DFT results

AsBaF₇ (P1̄) by r2SCAN meta-GGA => shear modulus 15.9 GPa, Young's modulus 40.6 GPa, Poisson ratio 0.28, density 4.54 g/cm³, hydrostatic bulk modulus 29.9 GPa, universal anisotropy index 0.87
NaTi2I6 (C2) by r2SCAN+U+rVV10 => mean Bader basin volume (Na) 10.1 Å³, mean Bader basin volume (Ti) 12.7 Å³, mean Bader basin volume (I) 47.2 Å³